## (11-20)-oriented MoRu surface (No. 187), film 4.1 angstroms in thickness
DFT-PBEsol results
mean NN distance: 2.516 angstrom
extent of the slab's atomic coordinates along the surface normal: 2.509 angstrom
shortest interatomic distance d_min: 2.478 angstrom

## (0001)-oriented hexagonal rubidium arsenide surface, film 16.3 angstroms in thickness
DFT-PBE results
mean NN distance: 3.607 angstrom
extent of the slab's atomic coordinates along the surface normal: 14.71 angstrom
shortest interatomic distance d_min: 3.565 angstrom

## zinc sulfide, (110) slab, about 10 Å thick, with selenium in place of the outermost sulfur
DFT-PBEsol results
mean NN distance: 2.300 angstrom
distance between the outermost atomic planes: 8.212 angstrom
first-neighbor distance from a substitutional site to the film's host atoms: 2.345 angstrom

## (11-20)-oriented GaBAs2 surface (No. 160), film 5.5 angstroms in thickness
DFT-PBEsol results
mean NN distance: 2.154 angstrom
extent of the slab's atomic coordinates along the surface normal: 4.490 angstrom
shortest interatomic distance d_min: 2.044 angstrom

## (100)-oriented WMo2Ni2 surface (No. 12), film 7.9 angstroms in thickness
DFT-PBE results
mean NN distance: 2.559 angstrom
extent of the slab's atomic coordinates along the surface normal: 6.576 angstrom
shortest interatomic distance d_min: 2.547 angstrom

## (001)-oriented MoPt2 surface (No. 71), film 8.3 angstroms in thickness
DFT-PBEsol results
mean NN distance: 2.687 angstrom
extent of the slab's atomic coordinates along the surface normal: 6.703 angstrom
shortest interatomic distance d_min: 2.666 angstrom

## 3R-NbS2 (R3m), sheet, 3 layers
PBE+D3(BJ) results
mean NN distance: 2.467 angstrom
distance between the outermost atomic planes: 14.99 angstrom
mean interlayer d-spacing: 5.926 angstrom

## Pb3Br4Cl2, sheet
DFT-PBE results
mean NN distance: 2.995 angstrom
distance between the outermost atomic planes: 3.379 angstrom
a: 7.698 angstrom
b lattice parameter: 13.33 angstrom
mean bond length at the Br site for 3-fold coordination: 3.078 angstrom
mean bond length at the Cl site for 3-fold coordination: 2.938 angstrom